First-principles data

compound, system, functional, remark, result
perovskite KTaO3, "(001) film at -1% biaxial strain, space group P4mm", r2SCAN+rVV10, not checked against measurements, effective coordination number of Ta 6; largest displacement of Ta from its ideal site 0.05 Å; largest displacement of O from its ideal site 0.00 Å
"cation-anion co-doped Hf0.5Zr0.5O2 (Ta on 3.12% of metal sites, N on 1.56% of anion sites) in the antipolar orthorhombic Pbca phase", "cell and ions relaxed to zero stress, single Zr16Hf15TaO63N SQS cell", r2SCAN+rVV10, -, effective coordination number of Ta 6.8; mean bond length of Ta 2.066 Å; effective coordination number of Hf 6.9; mean bond length of Hf 2.135 Å; effective coordination number of Zr 6.8; mean bond length of Zr 2.150 Å